DFT results

Calculations on HfVO4 (C2/m) with PBEsol+DMFT at 600 K, paramagnetic yield a largest equal-time local moment along one axis in DMFT of 1.56 μ_B, a maximum single-axis long-lived local moment of the paramagnetic phase from DMFT of 1.01 μ_B and an Eg (DMFT, paramagnetic) of 0.64 eV.

Calculations on CdVO3 (Pnma) with r2SCAN+DMFT at 600 K, paramagnetic yield a largest equal-time local moment along one axis in DMFT of 1.56 μ_B, a maximum single-axis long-lived local moment of the paramagnetic phase from DMFT of 1.00 μ_B and an Eg (DMFT, paramagnetic) of 1.2 eV.

With PBEsol+DMFT at 600 K, paramagnetic, we obtain for Mn3OF5 (C2/m) a largest equal-time local moment along one axis in DMFT of 4.93 μ_B, a maximum single-axis long-lived local moment of the paramagnetic phase from DMFT of 4.93 μ_B and an Eg (DMFT, paramagnetic) of 3.11 eV.

With PBEsol+DMFT at 600 K, paramagnetic, we obtain for SrV4O9 (P4/n) a largest equal-time local moment along one axis in DMFT of 1.60 μ_B, a maximum single-axis long-lived local moment of the paramagnetic phase from DMFT of 1.02 μ_B and an Eg (DMFT, paramagnetic) of 1.45 eV.

With PBEsol+DMFT at 600 K, paramagnetic, we obtain for Sr2CoGe2O7 (C2/c) a largest equal-time local moment along one axis in DMFT of 2.88 μ_B, a maximum single-axis long-lived local moment of the paramagnetic phase from DMFT of 2.90 μ_B and an Eg (DMFT, paramagnetic) of 3.3 eV.

With r2SCAN+DMFT at 600 K, paramagnetic, we obtain for hexagonal CsNiF3 (P63/mmc) a largest equal-time local moment along one axis in DMFT of 1.95 μ_B, a maximum single-axis long-lived local moment of the paramagnetic phase from DMFT of 1.93 μ_B and an Eg (DMFT, paramagnetic) of 8.07 eV.

With r2SCAN+DMFT at 600 K, paramagnetic, we obtain for Sr3Rh2O7 (I4/mmm) a largest equal-time local moment along one axis in DMFT of 1.36 μ_B, a maximum single-axis long-lived local moment of the paramagnetic phase from DMFT of 0.41 μ_B and a DMFT gap in the paramagnetic phase of 0.0 eV.

With PBEsol+DMFT at 600 K, paramagnetic, we obtain for Sr2CuO3 (Immm) a largest equal-time local moment along one axis in DMFT of 0.92 μ_B and a maximum single-axis long-lived local moment of the paramagnetic phase from DMFT of 0.79 μ_B.